{"compound": "SnSiO4", "space_group": "P21/c", "method": "rigid-ion Morse (force field)", "volume [Å³ per atom]": 10.1}